DFT results

* CaCu5-type LaCu5: r2SCAN with spin–orbit coupling (remark: not checked against measurements) spin-summed Fermi surface area 29.5 Å⁻², average carrier speed at the Fermi level 5.34 ×10⁵ m/s, DOS at EF 0.624 states/(eV atom)
* W (Pm-3n), O trapped at a vacancy, the lowest of the inequivalent W sites, vacancies in equilibrium, under 1 bar of O2, if no compound forms: r2SCAN+rVV10 on rescaled r2SCAN geometries (remark: not checked against measurements) log10 of the oxygen solubility (atoms per host atom) at 100 °C -26.9, log10 of the oxygen solubility (atoms per host atom) at 400 °C -16.7, log10 of the oxygen solubility (atoms per host atom) at 800 °C -11.9
* periodic (110) heterostructure of rutile-structured TiO2 and GeO2, 2 and 2 cation planes in turn, stress-free, space group Pmma, the ideal rutile cell's axes a ≤ b: r2SCAN+rVV10 (remark: not checked against measurements) lattice parameter a 4.503 Å, cell length b 4.503 Å, c 2.910 Å, volume per formula unit 29.50 Å3
* surface reaction CH3C(C)NCHC_ads → CH2C(C)NCHC_ads + H_ads on single-crystal Ni(111): harmonic transition-state theory on RPBE//rev-vdW-DF2 lg(k_fwd/s⁻¹) at 200 °C -4.3, lg(k_fwd/s⁻¹) at 300 °C -1.5, lg(k_fwd/s⁻¹) at 400 °C 0.5, log10 of the reverse rate coefficient in s⁻¹ per surface site at 300 °C, for unit coverages of the reacting species 8.1
* bare Cu(111) slab, HfCl4 adsorbed on a full inhibitor layer of methanethiol (bound by MeSH → CH3S* + ½ H2; 6.1 per nm²), less one molecule per cell,, lateral cell area: 1.48 nm²: transition-state theory on rev-vdW-DF2//r2SCAN+rVV10 (remark: not checked against measurements; the inhibitors move aside, over an unknown barrier; with estimated vibrations) kB T² d ln k_des/dT for molecular desorption at 250 °C 1.47 eV, common logarithm of k_des in s⁻¹ for the molecularly adsorbed species leaving intact at 150 °C -0.7, common logarithm of k_des in s⁻¹ for the molecularly adsorbed species leaving intact at 250 °C 2.7, common logarithm of k_des in s⁻¹ for the molecularly adsorbed species leaving intact at 350 °C 4.9
* gas-phase Ge(OH)4 fragmentation yielding Ge(OH)3 and OH: r2SCAN-D4//ωB97X-D3(BJ) (remark: not checked against measurements) BDE(0 K) 4.24 eV
* zinc oxide, pair made of a vacant O site and a vacant Zn site, charge +2, spin 1, about Cs symmetry, nucleus: O with 4 Zn at 1.95 to 1.98 Å, 3.04 Å from the atom with the most spin, mean of 2 alike, the lower in isotropic coupling's size of 2 such: HSE06 principal component of A(¹⁷O) with the smallest absolute value 0.97 MHz, principal component of A(¹⁷O) with the second-largest magnitude 1.02 MHz, ¹⁷O principal hyperfine coupling constant (largest in magnitude) -7.55 MHz, A_iso^core(¹⁷O) 2.37 MHz
* TiN (Fm-3m), free-standing 1.19 nm diameter [100] nanowire, 50 atoms per repeat, as Ti25N25: PBEsol on rescaled r2SCAN geometries (remark: not checked against measurements) energy per atom relative to the bulk crystal at 0 K 0.354 eV per atom, effective surface energy γ_eff at 0 K (excess energy per nominal area) 1.81 J m-2
* Ge(001)-(2×1) with all other surface sites capped by H, reaction Ge2H6(g) → GeH3* + GeH3* (dissociative adsorption; GeH3 goes to the Ge atom and GeH3 to the Si atom) at the two atoms of one dimer (bare Ge and bare Si), 2.56 nm² slab cell: RPBE//r2SCAN+rVV10 (remark: r2SCAN+rVV10 missed its lab check on barriers) transition-state energy relative to the adsorbed state 0.65 eV, apparent barrier referenced to separated reactants 0.84 eV, ΔE‡_overall, largest rise from any state to a subsequent one 0.84 eV
* h-BN (P63/mmc), interstitial H next to interstitial H, at the measured lattice, charge +1, spin 1/2, about Cs symmetry: DD-PBE0 on HSE06 geometries (remark: this charge is never the stable one) sum of B atomic spin populations 0.09 electrons, sum of H atomic spin populations 0.36 electrons, sum of N atomic spin populations 0.55 electrons
* ionizing collision of an electron with a free SiClBr molecule producing SiCl + Br⁺ + 2e: r2SCAN-D4//ωB97X-D3(BJ) (remark: not checked against measurements) thermodynamic threshold energy at 0 K 15.59 eV
* amorphous In-Ga-Zn oxide (In:Ga:Zn = 1:1:4), O atom (bonded to 3 Zn; to 4 Zn without the defect; 2.75 Å from the defect) at an O vacancy (charge +2; the missing O was bonded to 1 In, 1 Ga and 2 Zn; nearest metals Ga at 2.0 Å, Zn at 2.1 Å, Zn at 2.6 Å, In at 2.7 Å and Zn at 3.2 Å): r2SCAN (remark: not checked against measurements; a learned potential made the glass; includes a lasting rearrangement of the glass; without the cell's charged background, about 0.2 eV higher per unit of positive charge; with the core hole its sign may differ) initial-state ΔBE(O 1s) vs. the O mean in the defect-free film 0.02 eV, O 1s binding energy shift without final-state effects, relative to the same atom in the absence of the defect 0.52 eV